Within DFT (PBEsol), AlTaN2O (space group C2/m) ((001) plane strained biaxially by +0.8%) is found to have a longest O bond length in the first coordination shell of 1.977 Å and an εzz (z normal to the (001) plane) of -0.350 %.
GeSiN2O (space group P21) (+1% biaxial strain in the (100) plane) was studied in DFT (PBE) (remark: doubtful), where its longest O bond length in the first coordination shell equals 1.779 Å.
Within DFT (PBEsol), monoclinic WO3 (space group P21/c) ((100) plane strained biaxially by +1.2%) (remark: doubtful: the result may have an error that comes from the set-up or the analysis) is found to have a longest O bond length in the first coordination shell of 2.006 Å.
Si2GeO6 (space group C222) (at 2.5 GPa) was studied in DFT (PBEsol) (remark: doubtful), where its longest O bond length in the first coordination shell equals 1.724 Å.